Calculated properties

## (CH3)2NNH2* → CH3N(CH2)NH2* + H* on Cp-precovered Rh(111) (1.9 Cp/nm²), supercell area of 1.57 nm²
r²SCAN+rVV10//rev-vdW-DF2 results
remark: the same calculation in rev-vdW-DF2 missed its lab check on clean surfaces' barriers; any barrier to entering the layer is left out; the slab's lower magnetic state isn't used
energy of the transition state relative to the gas-phase reactant: -0.78 eV

## SiH3 on Cp-precovered Mo(110) (2.3 Cp/nm²), supercell area of 1.75 nm²
r²SCAN+rVV10//rev-vdW-DF2 results
remark: the same calculation in rev-vdW-DF2 missed its lab check on clean surfaces
formation energy (against SiH4(g) and H2(g)): -2.51 eV

## SiH2(NHtBu)2 adsorbed on GaN(0001), with OH on three in four of the top Ga atoms and H2O on the rest, molecular adsorption, coverage 0.95 nm⁻²
r²SCAN+rVV10 results
remark: the slab has an unscreened polarization field; the surface is metastable, as it has a lower form
shortest hydrogen bond (O-H···N, from the surface's H to the acceptor): 2.02 Å
largest change in Si-N bond length on adsorption: 0.025 Å
largest change in C-N bond length on adsorption: 0.020 Å
largest change in Si-H bond length on adsorption: 0.011 Å

## clean silver (111) surface, ordered monolayer of the carboxylic acid C12H24O2 (R-COOH → RCOO* + ½ H2, R = undecyl)
rev-vdW-DF2 results
remark: this kind of calculation missed its lab check
packing density with the lowest energy per molecule (out of 3.97, 4.63 and 5.56): 5.56 molecules/nm²

## non-crystalline In–Ga–Zn oxide with [In]:[Ga]:[Zn] = 1:4:1, O atom (bonded to 1 In and 3 Ga; 3.33 Å from the defect) at interstitial H (charge +1; as a hydroxyl; nearest metals Zn at 2.4 Å, Ga at 2.6 Å, In at 2.7 Å, Ga at 2.9 Å and Ga at 3.3 Å)
LAK on r²SCAN geometries results
remark: such values missed their lab check; a learned potential made the glass
quadrupole coupling C_Q of ¹⁷O: -1.85 MHz

## diamond-cubic Ge, vanadium interstitial, at the measured lattice, charge +2, spin 3/2, about Td symmetry, nucleus: V with 10 Ge at 2.58 to 2.86 Å, part of the defect and with the most spin
r²SCAN on HSE06 geometries results
remark: not checked against measurements
quadrupole coupling eQVzz/h of ⁵¹V: 0.00 MHz

## hydroxylated monoclinic HfO2(-111), with 2.3 terminal OH and 2.3 bridging OH per nm², band of the antisymmetric Mo-O stretch of O bonded to Hf and Mo (mixed with the bend of OH bonded to two Hf; the lower in wavenumber of 2 such; one mode per cell) at the reacting site after the step O-H* + O-MoO2Cl* → (O)2MoO2* + HCl (earlier: MoO2Cl2 binds at O-H and loses Cl as HCl), 1.3 nm² cell
PBEsol results
remark: not checked against measurements; other bonds also changed, which the equation doesn't show; the product may have lower forms
infrared intensity (per cell, field normal to the surface): 8.2 km/mol

## β-Ga2O3 [C2/m], Li_Ga-N_O pair, charge +1, spin 1, on the Ga site with 4 O at a mean 1.84 Å and the O site with 3 Ga at a mean 1.91 Å, about C1 symmetry, nucleus: O with 1 N at 1.27 Å, 1 Li at 1.92 Å and 1 Ga at 1.99 Å, 1.27 Å from the atom with the most spin
HSE06 results
net p spin on the atom (in its PAW sphere): 0.302 electrons

## β-Si3N4, S_N center, N site at Wyckoff position 2c (3-fold axis), q = -1
HSE06 (partly with r²SCAN force constants) + T-matrix results
remark: not checked against measurements; the defect's scattering is probably a little low; a charged defect's resonance can depend on the cell's size; this method makes the pure crystal's conductivity far too high
lowest resonant phonon-scattering frequency (sharp or broad, from the scattering phase shifts): 5.1 THz

## amorphous In-Zn-O with In:Zn = 2:1, Zn atom (bonded to 4 O; 2.42 Å from the defect) at an O vacancy holding two H (charge +2; as one H on metal and a hydroxyl; the missing O was bonded to 4 In; nearest metals In at 1.9 Å, In at 2.4 Å, In at 2.5 Å, In at 2.9 Å and Zn at 3.5 Å)
LAK on r²SCAN geometries results
remark: such values missed their lab check; a learned potential made the glass
quadrupole coupling C_Q of ⁶⁷Zn: 18.2 MHz

## In replacing Hf near the interface of an amorphous HfO2 layer on amorphous In3GaZn2O8, 6-coordinated site (all O) in amorphous HfO2, 1.2 Å away from interface 2
r²SCAN results
remark: one site in one model; involves a charge at which the stack's own anions bond to each other; the same calculation in HSE06 missed its lab check
effective correlation energy U (charge 0): -0.22 eV

## surface reaction CH3CH(CH3)OH* → CH3CH(CH2)OH* + H* over Ir(111) at a Me-amd coverage of 2.5 per nm², 1.61 nm² cell, Me-amd: N,N'-dimethylacetamidinate
harmonic transition-state theory on r²SCAN+rVV10//rev-vdW-DF2 results
remark: the same calculation in rev-vdW-DF2 missed its lab check on clean surfaces' barriers; may be too fast, as any rise to the separated fragments isn't counted
log10 of the forward rate constant in s⁻¹ (200 °C): 3.2
log10 of the forward rate constant in s⁻¹ (300 °C): 4.8
log10 of the forward rate constant in s⁻¹ (400 °C): 5.8

## SiO2/4H-SiC stack with (0001) and (000-1) interfaces, O atom (bonded to 1 Si at 1.60 Å and 1 Sb at 2.01 Å with an angle of 112°; bonded to the added Sb; 2.9 Å into the amorphous SiO2 from the interface at the Si face (0001) of 4H-SiC) at a Si dangling bond (backed by three O) with Sb in place of the Si (charge 0; 4.8 Å into the amorphous SiO2 from the interface at the Si face (0001) of 4H-SiC) in a stack
HSE06 results
remark: one small model of the interface
intrinsic-atomic-orbital (IAO) charge of O (ground state): -0.92 e

## p(2×2)-O on Ru(0001) at a quarter monolayer in hcp hollows, band of the C-H stretch of CH3 bonded to N (the highest in wavenumber of 3 such; 3 modes per cell) at the reacting site after the step Ti(NMe2)4 → Ti(NMe2)3* + NMe2*, 1.0 nm² surface cell
rev-vdW-DF2 results
remark: the product may have lower forms
mean length of the stretching bonds: 1.108 Å

## hydrogen atom adsorbed on Al/Ni-terminated NiAl (110) at an Al(CH3) precoverage of 4.9 per nm², supercell area of 1.64 nm²
rev-vdW-DF2 results
net Bader charge on the adsorbate: -0.41 e
work function change on adsorption: 0.02 eV
highest harmonic wavenumber of the adsorbate: 1063 cm-1

## (001)-oriented polar orthorhombic HfO2 (space group Pca2_1) between short-circuited (110)-oriented tungsten electrodes, 8 cation planes thick, bcc W strained to fit the film, abrupt single-domain model, polarization counted from cubic fluorite, with 1 O added for each outermost cation at its top interface, polarized away from the top interface
r²SCAN+rVV10 results
remark: not checked against measurements; includes any change in the interface's reconstruction
energy change from the stoichiometric interface (relative to O2 at 0 K, uncorrected): -4.17 eV per O added

## zincite (ZnO), Pt_Zn center, charge state -1, 1 unpaired electron, off-centre Pt, no phonon scattering by free carriers, 1×10^20 cm^-3 defects, averaged over crystal directions
PBEsol (partly with r²SCAN force constants) + T-matrix and Boltzmann transport results
remark: the same calculation in r2SCAN missed its lab check on dopants that give free carriers; leaves out scattering by the defect's spin or reorientation
lattice thermal conductivity at 300 K (with only the defect's mass change): 29.6 W/(m K)

## bixbyite In2O3, Al_In-N_O pair, charge +2, C1 symmetry, local vibrational mode: the highest of 3 found about its light atoms, mainly a stretch of O-N
r²SCAN results
remark: its lab check passed, but had no case like this
harmonic wavenumber: 1024 cm-1
harmonic wavenumber (¹⁵N in place of ¹⁴N at the defect's N): 1007 cm-1
harmonic wavenumber (¹⁸O in place of ¹⁶O at an O 1.38 Å from the defect's N): 997 cm-1

## cleavage of AlBrI* into AlI* + Br* on a D0₂₃ ZrAl3(110) slab terminated by Al
RPBE//rev-vdW-DF2 results
remark: this method puts whole depositions too far uphill
reaction energy (each species adsorbed separately): 0.02 eV

## reaction AlH3(N(CH3)3)* → AlH2(N(CH3)3)* + H* on Al/Ir-terminated IrAl(110) precovered with 9.8 F per nm², supercell area of 1.02 nm²
r²SCAN+rVV10//rev-vdW-DF2 results
remark: the same calculation in rev-vdW-DF2 missed its lab check on clean surfaces' barriers; the layer has a lower arrangement that the search missed; the surface itself rearranges; counts from the reactant's rearranged layer; the top may be too high, as its layer is in a higher form than the reactant's; the search may have missed a lower arrangement of the layer; may include a further rebuilding of the surface; the clean surface's value is doubtful
energy of the transition state less that on the clean surface, both relative to the gas: -0.93 eV

## elementary step SiH3CH3* → SiH2CH3* + H* on the Pt-precovered (17.7 per nm²) Si-terminated PtSi(011) surface, axes b < a < c, supercell area of 1.58 nm²
r²SCAN+rVV10//rev-vdW-DF2 results
remark: the same calculation in rev-vdW-DF2 missed its lab check on clean surfaces' barriers; an adsorbed state may be short-lived; it may split as it lands; no saddle was found on the path
energy of the proposed path's top above the adsorbed reactant: 0.01 eV

## OH-terminated α-cristobalite SiO2(101) with 4.9 OH nm⁻² as single silanols, reaction O-H* + SnCl4 → O-SnCl3* + HCl (first ligand exchange), cell area 1.63 nm²
HSE06-D3(BJ)//r²SCAN+rVV10 results
calculated gap of the thin slab with its surface states (before the step): 7.75 eV
highest occupied level of the slab (before the step, relative to vacuum): -9.19 eV
lowest unoccupied level of the slab (before the step, relative to vacuum): -1.44 eV
calculated gap of the thin slab with its surface states (after the step, with any gaseous product gone): 5.28 eV
highest occupied level of the slab (after the step, with any gaseous product gone, relative to vacuum): -8.81 eV
lowest unoccupied level of the slab (after the step, with any gaseous product gone, relative to vacuum): -3.54 eV

## deprotonation of [Mn(C2H7NO)(H2O)4]²⁺ in water to give [Mn(C2H7NO)(OH)(H2O)3]⁺ and H⁺, ligand, in any protonation state: ethanolamine
PBE0-D3(BJ)/SMD//B3LYP-D4 with 12 explicit outer waters results
remark: the same calculation in ωB97M-V/SMD missed its lab check; the method's mean absolute error on like measurements is 2.2 log units; a structure keeps a stray imaginary mode
pKa at 25 °C: 6.3

## amorphous Ga-Zn-O with Ga:Zn = 1:2, O atom (bonded to 1 Ga and 3 Zn at 1.84 to 2.05 Å), quenched sample no. 4, free of defects
r²SCAN results
remark: such values missed their lab check; a learned potential made the glass
quadrupole coupling C_Q of ¹⁷O: -2.11 MHz
field-gradient asymmetry η: 0.83